MgCoSi₂ (Cmcm), elements: metals
functional: DFT (r2SCAN)
lowest formation energy of an A_B + B_A antisite defect pair: 1.29 eV

ordered Ga₀.₅Al₀.₅N (Pna2₁), elements: metals
functional: DFT (r2SCAN)
lowest formation energy of an A_B + B_A antisite defect pair: 0.03 eV

ZrTaN (P4/nmm)
functional: DFT (r2SCAN)
lowest formation energy of an A_B + B_A antisite defect pair: 2.22 eV

Dy₅Tl₄ (P6₃/mcm)
functional: DFT (r2SCAN)
lowest formation energy of an A_B + B_A antisite defect pair: 1.55 eV

Al₂Te₃ (Cc), elements: metals
functional: r2SCAN+rVV10
remark: another defect is cheaper
lowest formation energy of an A_B + B_A antisite defect pair: 3.86 eV

chalcopyrite LiInSe₂ (I4̄2d)
functional: r2SCAN+rVV10
lowest formation energy of an A_B + B_A antisite defect pair: 1.11 eV

MnFe₁₄Ga (Cmmm)
functional: DFT (r2SCAN)
lowest formation energy of an A_B + B_A antisite defect pair: -0.42 eV

Cd₃Te₂S (P3m1)
functional: r2SCAN+rVV10
lowest formation energy of an A_B + B_A antisite defect pair: 3.24 eV

Y₃SnSe₂ (C2/c)
functional: r2SCAN+rVV10
lowest formation energy of an A_B + B_A antisite defect pair: 6.63 eV

Y₄MgGa₁₂ (Im3̄m)
functional: DFT (r2SCAN)
lowest formation energy of an A_B + B_A antisite defect pair: 0.76 eV

MgGa₂SnN₄ (Pmn2₁), elements: metals
functional: DFT (r2SCAN)
lowest formation energy of an A_B + B_A antisite defect pair: 0.33 eV

ZrGeTe3 (R-3), elements: metals
functional: DFT (r2SCAN)
lowest formation energy of an A_B + B_A antisite defect pair: 0.13 eV

Mg4TiN4 (P-1)
functional: DFT (r2SCAN)
lowest formation energy of an A_B + B_A antisite defect pair: 1.23 eV

Zr₆NiSb₂ (P6̄2m)
functional: DFT (r2SCAN)
lowest formation energy of an A_B + B_A antisite defect pair: 1.97 eV

Ba2Cu3VS6 (C2/c)
functional: DFT (r2SCAN)
lowest formation energy of an A_B + B_A antisite defect pair: 0.55 eV

Cu₂MgIn₂S₅ (I4̄2d), elements: metals
functional: DFT (r2SCAN)
lowest formation energy of an A_B + B_A antisite defect pair: 0.31 eV